Calculated properties

According to r²SCAN on r²SCAN+rVV10 geometries, a Hf atom (in CHCl2HfO2; bonded to 2 O and 2 Cl, and to 2 O of the surface) of the adsorbed product of the step O-HfCl3* + HCOOH → O-HfCl2(O2CH)* + HCl (earlier: HfCl4 binds at O-H and loses Cl as HCl) on low-cristobalite SiO$_2$ (101) facet terminated by single silanols at 4.9/nm² (coverage 0.61 per nm²) (remark: the product may have lower forms) has a Bader effective charge of hafnium in the ground state of 2.55 e, a Hf Bader charge (core-hole state, incl. hole charge) of 2.64 e and an extra electrons in the adsorbate's Bader volumes with the core hole relative to the ground state (overestimate of charge transfer) of 0.30.
According to DFT (r2SCAN), an In atom (neighbours O at 2.11, 2.11, 2.14, 2.17 and 2.20 Å; nearest metal Ga at 3.07 Å; 4.45 Å from the defect) at an O vacancy (charge +1; the missing O was bonded to 1 In, 1 Ga and 1 Zn; nearest metals Zn at 1.9 Å, Ga at 2.0 Å, In at 2.6 Å, Ga at 2.6 Å and In at 2.9 Å) in amorphous InGaZnO$_4$ (remark: a learned potential made the glass; it may ionize in a larger cell; this form is never the stable one in HSE06) has a s-orbital spin population in the atom's PAW sphere of 0.004 electrons, a l = 1 projected spin population in the atom's PAW augmentation sphere of 0.001 electrons and a d spin density integrated over the atom's PAW sphere of 0.001 electrons.
At the r²SCAN+rVV10 level, a freestanding HfO$_2$ membrane with (010) faces and 6 cation layers, derived from the monoclinic P21/c polymorph (with 2 HF taken up on each face per 26 Å² cell) (remark: not checked against measurements) shows a layer-averaged cation Bader charge (cation layer 1 from the surface, mean of top and bottom) of 2.70 e, a layer-averaged cation Bader charge (cation layer 2 from the surface, mean of top and bottom) of 2.65 e and a layer-averaged cation Bader charge (cation layer 3 from the surface, mean of top and bottom) of 2.65 e.
According to r²SCAN-D4//PBE0-D3(BJ), the gas-phase reaction Mn(EtCp)2 + NH3 → Mn(EtCp)(NH2) + EtCpH (remark: not checked against measurements; the functionals disagree widely; a ground state's spin is unsure; the products need a change of spin; the barrier from the reactants' complex may be much higher) has a one-step activation enthalpy at 298 K relative to the separated reactants of 155.6 kJ/mol.
At the optB88-vdW//r²SCAN+rVV10 level, the reaction SiMe3Cl → SiC3H9* + Cl* (SiMe3Cl = chlorotrimethylsilane) on clean (110) facet of W (1.13 nm² cell) (remark: not checked against measurements) shows a reaction energy with the products still adsorbed and the surface annealed, referenced to the separated reactants of -1.98 eV.
At the PBE0-D3(BJ) on r²SCAN+rVV10 geometries level, the reaction Al-O + HF → Al-F + H-O of one molecule with one Al-O bond in a-Al$_2$O$_3$ (mean over 3 typical bonds) (remark: the same calculation in r2SCAN+rVV10 missed its lab check on reaction energies; a learned potential made the glass; the search is unsure in glasses with a metal; many such bonds gave no path; at some sites the attacked bond doesn't fully break) shows a reaction energy relative to the gas-phase molecule and the pristine glass (negative = exothermic) of -0.02 eV.
At the r²SCAN+rVV10//rev-vdW-DF2 level, the dissociation of SiI$_3$* into SiI$_2$* and I* on the Si-terminated TiSi(210) surface (lattice parameters b < c < a) (remark: not checked against measurements; an adsorbate has partly split; a bond is so stretched that an adsorbate may be little more than its pieces) shows a ΔE of reaction with adsorbates at infinite separation of -0.46 eV.
At the one-shot HSE06 on r²SCAN+rVV10 orbitals and geometries level, a free-standing (100) film of 6 cation layers cut from polar orthorhombic (Pca21) HfO2 (polar axis c, 1×2 cell, bare, doped with 2 Y for Hf and 1 O vacancy per 51 Å² cell, dopants in the outermost cation layer) (remark: not checked against measurements; the doped film is only metastable) shows an E$_{sol}$ vs. Y$_2$O$_3$ (bixbyite, consumed) and HfO$_2$ (monoclinic, released) of 0.184 eV per Y.
At the transition-state theory on r²SCAN+rVV10 level, an Mo adatom at a close-packed step on Mo(110) with In at alternate step-edge sites (remark: this method missed its lab check on barriers; the adatom is metastable, as it's lower once it enters or rearranges the surface; the slab's magnetism may be an artefact; the added element's arrangement is assumed) shows a per-path rate constant for hopping along the foot of the step at 25 °C of 0.010 s⁻¹, a per-path rate constant for hopping along the foot of the step at 100 °C of 7.4 s⁻¹, a per-path rate constant for hopping along the foot of the step at 250 °C of 14000 s⁻¹ and a per-path rate constant for hopping along the foot of the step at 400 °C of 900000 s⁻¹.
At the hybrid DFT (HSE06) level, P21/c Hf$_{0.5}$Zr$_{0.5}$O$_2$ with 12.5% of the cations replaced by Ga and 12.5% by Ta (stress-free, one quasi-random Hf12Zr12Ga4Ta4O64 cell) (remark: not checked against measurements) shows a smallest pseudocubic lattice constant of 5.088 Å, a pseudocubic lattice parameter b$_{pc}$, with a$_{pc}$ ≤ b$_{pc}$ ≤ c$_{pc}$ of 5.099 Å and a pseudocubic long-axis length of 5.315 Å.
At the DFT (LDA) level, polar orthorhombic (Pca21) HfO2 with La on 6.25% of the cation sites, Sc on 6.25% of the cation sites and compensating vacancies on 3.12% of the O sites (stress-free, one quasi-random Hf28La2Sc2O62 cell, single domain, axis 1 the long one and 3 along the polarization as counted from fluorite) (remark: not checked against measurements) shows a piezoelectric charge constant d33 of -3.1 pm/V, a piezoelectric charge constant d31 of -0.3 pm/V, a piezoelectric charge constant d32 of -3.2 pm/V, a piezoelectric charge constant d15 of -1.0 pm/V, a piezoelectric charge constant d24 of 6.8 pm/V and a piezoelectric strain coefficient d33,f of a laterally clamped film, along c of -4.21 pm/V.
At the HSE06 ΔSCF on r²SCAN+rVV10 geometries level, a C atom (bonded to 2 O and C, and to O of the surface) of intact adsorbed acetic acid on pristine monoclinic ZrO$_2$($\bar{1}$11) (coverage 0.75 per nm²) (remark: not checked against measurements; at best metastable, as a reacted form is lower) shows a C 1s binding energy shift relative to C bonded to 2 O and C in gas-phase AcOH of -0.83 eV.
According to r²SCAN+rVV10, bis(acetylacetonato)dicarbonylruthenium adsorbed on a full inhibitor layer of (dimethylamino)trimethylsilane (bound by SiMe3(NMe2) → SiC5H14N* + ½ H2; 1.9 per nm²) on clean (0001) facet of Ru (1.57 nm² cell) (remark: not checked against measurements; the inhibitors move aside, over an unknown barrier) has an E$_{ads}$ of the molecule (negative = bound) of -1.51 eV.
According to DD-PBE0 on r²SCAN+rVV10 geometries, an anatase cell of 8 TiO$_2$ units with 1 Gd and 1 Ta occupying Ti positions (lowest arrangement found, stress-free, space group P1) (remark: not checked against measurements; 4f levels left out) has a computed E$_{gap}$ of 3.68 eV.
At the ωB97M-V//ωB97X-D3(BJ) level, gaseous Al(MeCp)Me2 (name: dimethyl(methylcyclopentadienyl)aluminium) shows an energy of the optimised cation relative to the vertically ionised molecule of -0.29 eV.
At the DFT (r2SCAN) level, a Zn atom (bonded to 3 O; to 4 O without the defect; 2.26 Å from the defect) at an O vacancy (charge +2; the missing O was bonded to 4 Zn; nearest metals Zn at 2.3 Å, Zn at 2.7 Å, Zn at 2.8 Å, Zn at 3.4 Å and Zn at 3.7 Å) in amorphous gallium-zinc oxide (1:5 Ga:Zn) (remark: such values missed their lab check; a learned potential made the glass) shows a QCC C_Q for Zn-67 of 56.2 MHz and a quadrupolar asymmetry parameter η$_Q$ of 0.07.